| Formula | Symmetry | Theory | Magnetic moment [μ_B/atom] |
|---|---|---|---|
| GdCuO3 | R-3c | r²SCAN+U | 0.0 |